r2SCAN meta-GGA gives trigonal RhZr2Te6 in P-3m1 a bulk modulus of 26 GPa. r2SCAN meta-GGA predicts that tetragonal BaLaAlTiO6 in P4/nmm has a magnetic moment of 0.00 μB/atom. r2SCAN+rVV10 predicts that monoclinic Hg2Al4GeSiAs8 in Pm has a formation energy of -0.30 eV/atom. r2SCAN meta-GGA predicts that cubic LuIn3O6 in Ia-3 has a density of 7.64 g/cm³, an energy above competing phases of 34 meV/atom and a cohesive energy of 5.15 eV/atom. DD-RSH-CAM predicts that hexagonal B10O9N4 in P-62m has a calculated band gap of 8.12 eV. HSE06 with spin-orbit coupling gives tetragonal GaAl5Sb2As4 in P-4m2 a calculated band gap of 1.20 eV. the study of adsorption in HSE06+D4 (starting from r2SCAN's structures) gives a rhombohedral V16Cd8C11(0001) slab in R-3m an adsorption energy of O by HSE06+D4 of 1.79 eV. the study of adsorption in HSE06+D4 (starting from r2SCAN's structures) gives a β-Mn-type Mo3Al2C(110) slab an adsorption energy of H by HSE06+D4 of -1.03 eV, an adsorption energy of N by HSE06+D4 of -1.37 eV and an adsorption energy of H less that of N by HSE06+D4 of 0.34 eV. r2SCAN meta-GGA gives orthorhombic TaO(AsO4) in Cmc21 a shear modulus of 45 GPa and a Young's modulus of 109 GPa. r2SCAN meta-GGA gives CaLaMgPN4 in I-4 a density of 4.59 g/cm³, an energy above competing phases of 107 meV/atom and a cohesive energy of 4.98 eV/atom. r2SCAN meta-GGA gives SrCa(O2)2 in R-3 a formation energy of -2.03 eV/atom. r2SCAN meta-GGA predicts that perovskite calcium hafnate has a formation energy of -3.65 eV/atom. In the lab, it shows a formation enthalpy of -433 kcal/mol, or -3.755 eV/atom (298 K). r2SCAN+rVV10 gives SrPd3O4 in Pm-3n a bulk modulus of 181 GPa. G₀W₀@r2SCAN, with the vacuum from r2SCAN predicts that a monoclinic Ba2WO2N2(010) slab in P21/c has an ionisation energy by G0W0 of 4.31 eV and an electron affinity by G0W0 of -0.30 eV. vdW-DF-cx gives K2Sr8Te9 in P2/m a density of 4.28 g/cm³ and an energy above competing phases of 58 meV/atom. r2SCAN meta-GGA predicts that FeWN2 in P63mc has a magnetic moment of 0.00 μB/atom. r2SCAN+rVV10 gives monoclinic Na3Cd14RhTe16 in C2 a largest atomic moment of 1.27 μB, a magnetisation of 0.00 T and a lead of parallel spins over the best other order of -2 meV per magnetic atom. r2SCAN+rVV10 gives Cs2Sn2S3 in P63/mmc a formation energy of -0.94 eV/atom. r2SCAN meta-GGA gives tetragonal MgCo10Zn4Si5 in P4/mmm a volume of 11.1 Å³/atom. r2SCAN meta-GGA gives orthorhombic MgTa2O6 (magnesium tantalate) in Pbcn a density of 7.70 g/cm³, an energy above competing phases of 50 meV/atom and a cohesive energy of 6.94 eV/atom. r2SCAN meta-GGA predicts that Cs18Ti4O17 in P-1 has a volume of 25.9 Å³/atom. r2SCAN meta-GGA gives trigonal Ti3Ag2Al4 in P-3m1 a volume of 16.3 Å³/atom. r2SCAN meta-GGA gives an orthorhombic AgInGeS4(121) slab in Pnma a surface energy of 0.31 J/m2. r2SCAN meta-GGA predicts that a neutral O vacancy in Y2Zn6Th2O6S7 in P-4m2 (O-rich) has a formation energy of 6.98 eV.